DFT results

r²SCAN+rVV10 run on rocksalt CaO with 2 Ca replaced by Be in a supercell of 16 formula units, one quasi-random cell, stress-free (remark: not checked against measurements) finished: formation energy from 0.875 CaO (rock salt) + 0.125 BeO (wurtzite) = 217.5 meV per formula unit